ZnSiN2 in R-3m, (11-20) surface, 7.1 Å film by PBE+D3(BJ) → ionization potential 4.58 eV
Cu$_{3}$Ni$_{2}$ in C2/m by r2SCAN → lattice constant a 7.849 Å, lattice constant b 3.544 Å, lattice constant c 5.558 Å, density 9.302 g/cm³, mean distance to the nearest neighbour 2.481 Å, β of the conventional cell 134.6 °
ordered In$_{0.75}$Ga$_{0.25}$Te in I-42m, (1 0 0) face, 8.3 Å thick film by PBEsol → electron affinity 4.54 eV
PbSn$_{3}$Se$_{4}$ in Pm-3m, neutral Se on the Pb site (SePb), 32-atom supercell, referenced to the pure elements by LDA (remark: doubtful: it includes the strain energy of another functional's geometry) → formation energy 2.28 eV
Sn3GeO8 in P2, In substituting for Sn (site 2 of 3), 1 in 6 by HSE06 → theoretical widest gap near the Fermi level 2.447 eV, theoretical gap between filled and empty levels 0.018 eV, net spin moment of the cell 1 μB, largest spin moment on one atom 0.235 μB
Sr2TiPbO6 in P4mm by PBE → theoretical band gap 1.53 eV
HfSeTe in P3m1, sheet, number of layers: 2 by vdW-DF2 (remark: doubtful) → work function 5.01 eV
TiZnO$_{2}$Cl$_{2}$ in Pmm2 by MACE-MPA-0+D3(BJ) (machine-learned potential) → volume 17.3 Å³/atom
Zr$_{2}$Hf$_{3}$C$_{2}$N$_{3}$ in R3m by MACE-MPA-0 (machine-learned potential) → elastic constant C44 178.5 GPa, Poisson's ratio (Hill average) 0.245
InAlN2 in I-42d, (110) surface, 6.6 Å film by PBEsol → mean distance to the nearest neighbour 1.902 Å, distance between the film's outermost nuclei 5.329 Å, shortest distance between two atoms 1.799 Å
SnCuAg$_{2}$ in P2$_{1}$/m, (0 1 0) face, 6.8 Å thick film by LDA (remark: doubtful: it includes the strain energy of another functional's geometry) → surface energy 1.20 J/m2
ZrOSe in P213, (001) surface, 11.6 Å film by SevenNet-0 (machine-learned potential) → surface energy 0.95 J/m2